PBEsol against the same mixture predicts that TaNb2O3 in P4/mmm (compare: mixture) has a ΔE vs. competing-phase mixture (PBEsol) of -7 meV atom⁻¹.
PBEsol against the same mixture gives TcAs in Pnma (compare: mixture) a ΔE vs. competing-phase mixture (PBEsol) of 5 meV atom⁻¹.
PBEsol against the same mixture gives Li2AuSb in F-43m (compare: mixture) a ΔE vs. competing-phase mixture (PBEsol) of -22 meV atom⁻¹.
PBEsol against the same mixture predicts that Zr8P7 in Fm-3m (compare: mixture) has a ΔE vs. competing-phase mixture (PBEsol) of 96 meV atom⁻¹.
PBEsol against the same mixture gives Pt$_{2}$ZrSc in Fm$\bar{3}$m, cubic (compare: mixture) a ΔE vs. competing-phase mixture (PBEsol) of 96 meV atom⁻¹.
PBEsol against the same mixture predicts that In$_{2}$Ni$_{3}$Se$_{2}$ in R$\bar{3}$m, rhombohedral (compare: mixture) has a ΔE vs. competing-phase mixture (PBEsol) of -76 meV atom⁻¹.
PBEsol against the same mixture predicts that PdHf$_{2}$H$_{2}$ in I4/mmm, tetragonal (compare: mixture) has a ΔE vs. competing-phase mixture (PBEsol) of 26 meV atom⁻¹.
PBEsol against the same mixture predicts that ThC$_{4}$ in C2/m, monoclinic (compare: mixture) has a ΔE vs. competing-phase mixture (PBEsol) of 45 meV atom⁻¹.
PBEsol against the same mixture predicts that Al$_{2}$BaTeI$_{6}$ in P1, triclinic (compare: mixture) has a ΔE vs. competing-phase mixture (PBEsol) of 25 meV atom⁻¹.